Simulation summary

| Crystal | Symmetry | Case | Theory | Result |
|---|---|---|---|---|
| orthorhombic RuMoSi | Pnma | - | r²SCAN | molybdenum 4d density of states at the Fermi energy per eV per molybdenum atom 0.88; ruthenium 4d density of states at the Fermi energy per eV per ruthenium atom 0.47; silicon 3p density of states at the Fermi energy per eV per silicon atom 0.076 |
| trigonal Y3SeS2 | P-3m1 | - | r²SCAN | imaginary part of the dielectric constant due to interband transitions at 3 eV 1.3; imaginary part of the dielectric constant due to interband transitions at 5 eV 3.7 |
| tetragonal Cu2Hf2Mg | P4/mbm | - | r²SCAN | intraband plasma frequency 3.19 eV; RMS Fermi velocity 3.14 ×10⁵ m/s; ρ0 × λ 16.0 ×10⁻¹⁶ Ω m²; lowest free-carrier plasma energy 2.40 eV; maximum plasma frequency 4.35 eV; resistivity scaling figure of merit ρλ for the best axis 9.18 ×10⁻¹⁶ Ω m² |
| V2Pd5Pt4 | P2/m | - | r²SCAN | total DOS at the Fermi energy calculated with SOC 0.85 per eV per atom |
| trigonal Hg2KCs3Cl8 | P-3m1 | - | HSE | calculated direct gap Eg^dir 4.47 eV; calculated band gap including spin-orbit coupling 4.41 eV; calculated lowest direct bandgap including spin-orbit interaction 4.41 eV |
| orthorhombic VLa3O6 | Cmc2_1 | - | r2SCAN+U | C11 186 GPa; C12 71.3 GPa; C13 88.2 GPa; C22 182 GPa; C23 86.1 GPa; C33 234 GPa |
| tetragonal GaRhMg2Ba | P4/mmm | - | r²SCAN | barium 5d density of states at the Fermi energy per eV per barium atom 0.80; rhodium 4d density of states at the Fermi energy per eV per rhodium atom 0.30; gallium 4s density of states at the Fermi energy per eV per gallium atom 0.006; gallium 4p density of states at the Fermi energy per eV per gallium atom 0.38 |
| monoclinic Mg2ScO6P | C2/c | - | r²SCAN | mean Bader atomic volume of magnesium 5.1 Å^3; mean Bader atomic volume of scandium 8.8 Å^3; mean Bader atomic volume of phosphorus 2.7 Å^3; mean Bader atomic volume of oxygen 15.4 Å^3 |
| cubic CrAgCs2I6 | Fm-3m | - | r2SCAN+U+rVV10 | magnitude of CQ(I) 862 MHz; highest I NQR frequency 259 MHz |
| triclinic C13H15N3O2 | P-1 | - | r2SCAN+rVV10 | rate of change of the band gap with pressure -59.6 meV/GPa; calculated hydrostatic deformation potential of the gap (dE_g/dlnV) 0.79 eV; calculated direct-gap volume deformation potential aV 0.61 eV; inverse volume compressibility 13.2 GPa |
| LaOsN3 | P21/c | 189Os Mössbauer spectrum | r²SCAN | δ(Os) relative to the ¹⁸⁹Ir source -2.55 mm/s |
| orthorhombic GaPt5Ni6 | Immm | - | r²SCAN | nickel 3d density of states at the Fermi energy per eV per nickel atom 1.45; platinum 5d density of states at the Fermi energy per eV per platinum atom 0.62; gallium 4s density of states at the Fermi energy per eV per gallium atom 0.054; gallium 4p density of states at the Fermi energy per eV per gallium atom 0.23 |
| Au3InGa7 | R-3c | - | r²SCAN | cell volume per atom 19 Å^3/atom |
| tetragonal Ta2BaAs2 | I4/mmm | - | r²SCAN | unscreened free-electron (Drude) plasma energy 3.87 eV; lowest unscreened intraband plasma energy over electric-field directions 2.29 eV; lowest plasmon energy ħω_pl 14.20 eV; opaque-surface solar absorptance α_sol 57 %; visible light transmission (VLT) through a 10 nm film 40 %; spectral width of the indefinite-permittivity range 0.21 eV |
| monoclinic SnIn2HgBr4 | C2/m | 119Sn Mössbauer spectrum | r2SCAN+rVV10 | Sn isomer shift relative to CaSnO3 or SnO2 4.21 mm/s; quadrupole splitting ΔEQ of Sn -0.15 mm/s; tin electric field gradient (Vzz) 1.81 ×10²¹ V/m²; asymmetry parameter η of the Sn EFG tensor 0.02 |
| monoclinic Pd3FeAg3O8 | C2/m | - | r2SCAN+U | iron electric field gradient (Vzz) -5.59 ×10²¹ V/m²; asymmetry parameter η of the Fe EFG tensor 0.63 |
| YRhZn4 | F-43m | - | r2SCAN shifted to the HSE06 gap | direct absorption coefficient at 589 nm 82 per μm; ideal solar cell efficiency η (thickness L = 0.5 μm, direct absorption) 8.2 % |
| monoclinic CdTiP2O8 | C2/m | - | r²SCAN | mean Bader atomic volume of cadmium 15.0 Å^3; mean Bader atomic volume of titanium 6.8 Å^3; mean Bader atomic volume of phosphorus 2.8 Å^3; mean Bader atomic volume of oxygen 14.7 Å^3 |
| rhombohedral TaEu6O12 | R-3 | - | r²SCAN | closest Ta–O contact distance 2.00 Å; closest Eu–O contact distance 2.22 Å |
| monoclinic C10H6N2S2 | C2/c | - | r2SCAN+rVV10 | mean Bader atomic volume of carbon 9.7 Å^3; mean Bader atomic volume of hydrogen 6.1 Å^3; mean Bader atomic volume of nitrogen 16.3 Å^3; mean Bader atomic volume of sulfur 24.9 Å^3 |
| Ca2YNbO6 | P21/c | - | r²SCAN | mean Bader atomic volume of calcium 11.9 Å^3; mean Bader atomic volume of yttrium 12.1 Å^3; mean Bader atomic volume of niobium 8.8 Å^3; mean Bader atomic volume of oxygen 14.3 Å^3 |
| hexagonal Pd2Mg3Sr | P6/mmm | - | r²SCAN | DOS at EF 0.40 per eV per atom |
| MgZrAu6 | C2/m | - | r²SCAN | average imaginary part of the interband relative permittivity (800–2500 nm) 43 |
| MgIrGa5 | P4/mmm | - | r²SCAN | iridium 5d density of states at the Fermi energy per eV per iridium atom 0.38; gallium 4s density of states at the Fermi energy per eV per gallium atom 0.087; gallium 4p density of states at the Fermi energy per eV per gallium atom 0.17 |